1. HfZrO4 in P-1, N on O's site, an ordered alloy, on the 2i site with 1 Hf + 2 Zr + 1 O neighbours at a mean 2.20 Å: DFT-r2SCAN Bader charge of the N atom in charge state +5 0.48 e, Bader charge of the N atom in charge state +4 0.16 e, Bader charge of the N atom in charge state +2 -0.52 e, Bader charge of the N atom in charge state 0 -1.24 e, Bader charge of the N atom in charge state -1 -1.63 e
2. rhombohedral YOF, Nᵢ: DFT-r2SCAN (remark: the guest may have taken a host atom's site) Bader charge of the N atom in charge state -3 -1.84 e
3. WO₃ in P2₁/c, Nᵢ: DFT-r2SCAN Bader charge of the N atom in charge state +3 0.63 e, Bader charge of the N atom in charge state +1 -0.09 e, Bader charge of the N atom in charge state 0 -0.41 e
4. zinc-blende CdS in F-43m, N on S's site: DFT-r2SCAN (remark: this charge state isn't settled) Bader charge of the N atom in charge state +3 -1.19 e, Bader charge of the N atom in charge state +2 -1.10 e, Bader charge of the N atom in charge state 0 -1.14 e, Bader charge of the N atom in charge state -1 -1.36 e
5. tetragonal PbTiO₃ in P4mm, N_O, 2c Wyckoff site, 2 Ti neighbors, mean distance 1.97 Å: DFT-r2SCAN (remark: this charge state isn't settled) Bader charge of the N atom in charge state +3 -0.22 e
6. ordered Ge₀.₂₅Si₀.₇₅ in P4̄m2, Nᵢ, alloy with an ordered atomic arrangement: DFT-r2SCAN (remark: may be far off, from a poor partition) Bader charge of the N atom in charge state +1 -2.41 e, Bader charge of the N atom in charge state 0 -2.41 e, Bader charge of the N atom in charge state -1 -2.20 e
7. monoclinic As₂Se₃ in P2₁/c, Nᵢ: r2SCAN+rVV10 Bader charge of the N atom in charge state -1 -1.28 e